Computed values

crystal  case  functional  remark  ΔE‡ relative to the adsorbed reactants [eV]  barrier height measured from the separated reactants [eV]  Ea,rev (from adsorbed products) [eV]  effective barrier with desorption included (largest climb from any state to a later one along the reaction path) [eV]
non-crystalline InGaZnO4 bearing 6.9 surface OH groups per nm²  reaction OH* + N2H4 → NHNH2* + H2O (surface group's replacement), 1.16 nm² cell  rev-vdW-DF2//r²SCAN+rVV10  not checked against measurements; a higher saddle may lie on the way; one patch of a glass that a learned potential made; the barrier may be largely the molecule's release from another site  0.94  -0.28  0.78  1.02